Simulation summary

Crystal, Symmetry, Case, Theory, Result
α-Al2O3, R-3c, "Mo_Al, charge +1, spin 1, about C1 symmetry, nucleus: Al with 6 O at 1.83 to 1.99 Å, 3.54 Å from the atom with the most spin, mean of 2 alike", r2SCAN on HSE06 geometries, aluminum-27 nuclear quadrupole coupling eQV_zz/h 2.66 MHz; local spin population from Voronoi analysis 0.004 electrons
AlN, -, "Hf_Al, charge 0, spin 1/2, about Cs symmetry, nucleus: Al with 4 N at 1.90 to 1.92 Å, 2.98 Å from the atom with the most spin, mean of 2 alike", HSE06, aluminum-27 nuclear quadrupole coupling eQV_zz/h -1.78 MHz; EFG asymmetry (V_xx − V_yy)/V_zz 0.68; local spin population from Voronoi analysis 0.121 electrons; PAW-sphere s spin population of the atom 0.001 electrons; p-orbital spin population in the atom's PAW sphere 0.014 electrons; d contribution to the site's PAW-sphere spin magnetisation 0.013 electrons